Compound  Case  Theory  Remark  O–Ta bond length [angstrom]  Surface–adsorbate O–Si bond length [angstrom]  H···acceptor distance of the hydrogen bond accepted from O [angstrom]
a-Ta2O5 (4.7 OH/nm²)  surface O atom (bonded to Ta, and to Si of the adsorbate; accepting an H bond from O; 1.1 Å below the adsorbate-free surface's top heavy atom) beside reacted SiH2Cl2 (split into ClH2Si (on O) and Cl (on Ta)), coverage 0.79 × 10¹⁴ cm⁻²  r2SCAN+rVV10  one small patch, and a learned potential made the glass; the surface is metastable, as it has a lower form; other products may be lower  2.00  1.61  2.28